DFT results

Compound; Space group; System; Theory; Electrons' deformation potential [eV]
Ba2SnTe3; C2/c; -; strained cells' levels (r2SCAN, without spin-orbit coupling); 2.7
β-GaS; P63/mmc; -; strained cells' levels (r2SCAN, without spin-orbit coupling); 2.9
LiVO3; R-3; -; strained cells' levels (r2SCAN, without spin-orbit coupling); 1.5
CaCuSF; P4/nmm; temperature: 300, bands: hse06, carriers: electrons, doping: 19; strained cells' levels (r2SCAN, without spin-orbit coupling); 4.1
GaAl4Sb5; Imm2; -; strained cells' levels (r2SCAN, without spin-orbit coupling); 3.1
Ga2GeSe; I-42d; -; strained cells' levels (r2SCAN, without spin-orbit coupling); 7.5
Ag2MgSnSe4; P-42m; -; strained cells' levels (r2SCAN, without spin-orbit coupling); 3.1
BaSnS2; P21/c; -; strained cells' levels (r2SCAN, without spin-orbit coupling); 3.3
LaVN3; P21/c; temperature: 900, bands: hse06, carriers: electrons, doping: 19; strained cells' levels (r2SCAN, without spin-orbit coupling); 2.1
HgBeTe2; I-42d; -; strained cells' levels (r2SCAN, without spin-orbit coupling); 3.1
CdGaSbTe; R3m; -; strained cells' levels (r2SCAN, without spin-orbit coupling); 6.4
CuGa2AsS2; I-4m2; -; strained cells' levels (r2SCAN, without spin-orbit coupling); 5.2
alpha-Zn2V2O7; C2/c; -; strained cells' levels (r2SCAN, without spin-orbit coupling); 0.6
InGaSnO5; P2/m; -; strained cells' levels (r2SCAN, without spin-orbit coupling); 7.4
Cd2SnO4; Pbam; -; strained cells' levels (r2SCAN, without spin-orbit coupling); 5.1
chalcopyrite CdSiAs2; I-42d; -; strained cells' levels (r2SCAN, without spin-orbit coupling); 4.9
PbGeO3; R-3; -; strained cells' levels (r2SCAN, without spin-orbit coupling); 2.6
pyrite-type CdS2; Pa-3; temperature: 900, bands: hse06, carriers: electrons, doping: 19; strained cells' levels (r2SCAN, without spin-orbit coupling); 3.1
Al2GeTe; I-42d; -; strained cells' levels (r2SCAN, without spin-orbit coupling); 1.8
HgZn3S4; Pmn21; -; strained cells' levels (r2SCAN, without spin-orbit coupling); 5.6
PbBi2Se4; R-3m; -; strained cells' levels (r2SCAN, without spin-orbit coupling); 3.8
MgHg3S4; I-42m; temperature: 900, bands: hse06, carriers: electrons, doping: 19; strained cells' levels (r2SCAN, without spin-orbit coupling); 3.9
ScInO3; P63cm; -; strained cells' levels (r2SCAN, without spin-orbit coupling); 2.8
Mg5SeS4; I4/mmm; -; strained cells' levels (r2SCAN, without spin-orbit coupling); 1.8